Calculations on the (001) surface of calcium copper oxide Ca<sub>2</sub>CuO<sub>3</sub> (Immm) (18.1 Å thick film) with GGA-PBEsol yield a γ<sub>surf</sub> of 0.86 J m-2.
Calculations on a (11-20)-oriented Ge3SSeTe surface (#156) (5.9 Å thick) with r²SCAN yield a γ<sub>surf</sub> of 0.31 J m-2.
With PW91, we obtain for the neutral Si vacancy (site 7 of 15) in ordered Ge<sub>0.0625</sub>Si<sub>0.9375</sub> (Cm) (supercell of 48 atoms, under silicon-rich conditions) (remark: doubtful: it includes the strain energy of another functional's geometry) a defect formation enthalpy ΔH<sub>f</sub> of 2.62 eV.
With GGA-PBE, we obtain for the (010) Ta<sub>2</sub>NbCN<sub>2</sub> surface (Amm2) (13.8 Å thick film) a γ<sub>surf</sub> of 3.13 J m-2.
Calculations on the (0001) surface of hafnium antimonide Hf<sub>3</sub>Sb (P6<sub>3</sub>/mmc) (5.2 Å thick film) with DFT-LDA yield a work function φ of 4.31 eV.
Calculations on a film with its surfaces parallel to the (010) planes of indium gallium aluminum arsenide InGaAlAs<sub>3</sub> (~10 Å slab cut parallel to {100} of the tetragonal parent structure, with P occupying the outermost As sites) with HSE06@PBE yield an ionization potential of 5.48 eV.
Calculations on Zn on the Sn site in D019 Fe<sub>3</sub>Sn (P6<sub>3</sub>/mmc) (Zn doping level: 16.7%) with GGA-PBE yield a unit cell dimension a of 5.420 Å, a cell parameter along the c axis of 4.316 Å, a ⟨d<sub>NN</sub>⟩ (dopant site, 12-fold coordination) of 2.677 Å and a per-atom volume change ΔV/V<sub>0</sub> of -2.718 %.
With PET-OMat-S (machine-learned potential), we obtain for intermetallic ZrWGa<sub>6</sub> (C2/m) a formation energy of -0.18 eV atom⁻¹.
Calculations on the neutral Cs self-interstitial in cesium gold sulfide Cs<sub>4</sub>Au<sub>6</sub>S<sub>5</sub> (P31m) (30-atom host supercell, chemical potentials taken from the elemental phases) with WC (remark: doubtful: it includes the strain energy of another functional's geometry) yield a defect formation enthalpy ΔH<sub>f</sub> of 0.82 eV.
With PET-OMat-S (machine-learned potential), we obtain for Ca3Ag3AsP2 (P-62c) a formation energy of -0.76 eV atom⁻¹.
Calculations on intermetallic FeCo<sub>2</sub>Ni (R3m) with GGA-PBE yield a unit cell dimension a of 2.491 Å, a cell parameter along the c axis of 24.68 Å, a calculated density of 8.730 g/cm³, a mean nearest-neighbour distance of 2.472 Å and an average distance d<sub>avg</sub> from Co to the 12 nearest atoms of 2.492 Å.
With GGA-PBEsol, we obtain for the neutral N vacancy (site 1 of 2) in beta-V<sub>2</sub>N (supercell of 27 atoms, under nitrogen-rich conditions) (remark: doubtful) a defect formation enthalpy ΔH<sub>f</sub> of 4.09 eV.